Simulation summary

When SnSiGe2O8 (space group P-1) is calculated with GW (G₀W₀@PBE), the calculated band gap E$_g$ is 3.95 eV.
When Ti$_3$Nb$_2$Al$_3$ (space group No. 193) (+1.5% biaxial strain in the (10-10) plane) is calculated with vdW-DF-C09, the average DOS within approximately ±0.4 eV of the Fermi level is 0.876 states/eV per atom.
When Be$_2$YN$_2$Cl (space group No. 187) (+0.8% biaxial strain in the (0001) plane) is calculated with HSE06@PBE, the calculated band gap E$_g$ is 2.50 eV.
When sulvanite-type copper niobium sulfide is calculated with DFT-PBE, the electron effective mass is 1.26 m₀.
We ran DFT-PBEsol on IrCo$_2$Ni (space group No. 123) (at 16 GPa) and found that its average DOS within approximately ±0.2 eV of the Fermi level is 1.444 states/eV per atom, its ⟨v$_F$⟩ is 2.704 10⁵ m/s, its spin polarization ratio near the Fermi energy is -32.15 % and its largest on-site spin moment is 1.485 Bohr magnetons.
We ran DFT (LDA) on TaNbC (space group P-3m1) (remark: without LO-TO splitting) and found that its ω$_{max}$(Γ) is 661 cm⁻¹.
We ran PET-MAD-S 1.6 (machine-learned potential) on ZnSiN$_2$ (zinc silicon nitride) (space group No. 160) (-1.6% biaxial strain in the (0001) plane) and found that its cell volume per atom is 10.2 Å³ per atom.
We ran r2SCAN+rVV10 on NbWS$_2$Se$_2$ (space group No. 187) (at 2 GPa) and found that its calculated band gap E$_g$ is 0.00 eV.